Computed values

Crystal & Symmetry & Case & Functional & Remark & Calculated widest gap near the Fermi level [eV] & Calculated gap between filled and empty levels [eV] & lab value \\
\hline
Ca4Te3Se & Pm-3m & Pb substituting for Ca (next to 2 Se and 4 Te), 1 in 16 & GGA-PBEsol & - & 1.528 & 1.528 & - \\
tetragonal LiF & I4/mmm & neutral Li vacancy, 32-atom simulation cell, +0.5% equibiaxial strain parallel to (001) & WC & - & 8.729 & 0.000 & undoped LiF (Fm-3m): band gap = 13.6 eV (direct) \\
MgSnO2 & Pm & In substituting for Sn (site 2 of 3), 1 in 6 & r2SCAN+D3(BJ) & - & 0.895 & 0.373 & - \\
Cu2AlGaS4 & I-4 & neutral Cu vacancy (site 2 of 2), 32-atom cell & r²SCAN & doubtful: the moment doesn't fit the electron count, so bands are partly filled on this k-mesh & 1.952 & 0.000 & - \\